Computed values

[transition-state theory on r2SCAN+rVV10] amorphous SiO2 with 4.1 F per nm², etch step (*O)2SiF2 + H(g) → (*O)SiHF2 + *O• (H• breaking the Si-O back bond, from the Si side), at a site with one Si that starts bonded to F at 1.56, F at 1.58, O at 1.60 and O at 1.61 Å, whose 1.60 Å bond breaks, 1.45 nm² cell (remark: this method missed its lab check on barriers; a lower path may exist; one patch of a glass that a learned potential made; one site of one small amorphous model; semilocal DFT tends to lower or remove radicals' barriers; the surface is metastable, as it has a lower form): log10 of the rate of passage through the TS in s⁻¹ per free site from the gas-phase reactant at 1 Torr and 25 °C = -34.9, log10 of the rate of passage through the TS in s⁻¹ per free site from the gas-phase reactant at 1 Torr and 250 °C = -17.6, log10 of the rate of passage through the TS in s⁻¹ per free site from the gas-phase reactant at 1 Torr and 600 °C = -8.4
[transition-state theory on ωB97M-V//r2SCAN+rVV10] Si(100)-(2×1), with one H on each dimer atom, reaction Si-H* + AlCl3 → Si-AlCl2* + HCl (ligand exchange on a hydrogen-ended surface), 1.18 nm² cell (remark: not checked against measurements; the products lie above the transition state): log rate (base 10, s⁻¹ per free site) with the gas at 1 Torr as the initial state, at 100 °C = -11.2, log rate (base 10, s⁻¹ per free site) with the gas at 1 Torr as the initial state, at 200 °C = -8.4, log rate (base 10, s⁻¹ per free site) with the gas at 1 Torr as the initial state, at 300 °C = -6.6, log rate (base 10, s⁻¹ per free site) with the gas at 1 Torr as the initial state, at 400 °C = -5.2, log10(k/s⁻¹) from the adsorbed state at 100 °C = -9.6, log10(k/s⁻¹) from the adsorbed state at 200 °C = -4.8